{"compound": "PtVB5P6O26", "space_group": "No. 30", "method": "r²SCAN", "volumetric mass density [g cm⁻³]": 3.34, "energy relative to competing phases [meV per atom]": 34, "cohesion energy [eV per atom]": 5.81}
{"compound": "HgGa4As4Te", "space_group": "P1", "system": "(100) surface", "method": "r2SCAN+rVV10", "remark": "may be polar", "surface energy σ [J/m^2]": 0.77}